rock-salt ScS [Fm-3m], +3% biaxial strain in the (111) plane, other dimensions held by r2SCAN => density of states within about 0.2 eV of the Fermi level 0.556 states/eV per atom, mean Fermi velocity 6.945 10⁵ m/s, Drude plasma energy (mean over directions) 6.282 eV, Drude plasma energy (in the basal plane) 6.274 eV, Drude plasma energy (along c) 6.297 eV, resistivity times mean free path, ρλ (mean over directions) 9.180 10⁻¹⁶ Ω m²
LaPt₅ [P6/mmm] by LDA => formation energy -0.7 eV/atom
CdZn [Fd-3m] by PBEsol => density of states within about 0.2 eV of the Fermi level 0.357 states/eV per atom, mean Fermi velocity 15.29 10⁵ m/s
HfVCSi [P4/mmm], cell parameters taken from HfZrCSi by PBEsol => net magnetic moment 0.1 μB/atom